Computed values

Q: What does r2SCAN+D3(BJ) give for a sheet of InGaSSe (space group R3m) (2 layers)?
A: The me* is 0.18 m0.

Task: estimate the RPBE result for HfSnGeSiO8 (space group P-1).
Answer: me* 0.32 m0

Q: What does PBE give for scandium indium oxide (ScInO3) (space group #148)?
A: The me* is 0.43 m0.

Task: estimate the PBEsol result for ScAlSi2O7 (space group #5).
Answer: me* 1.50 m0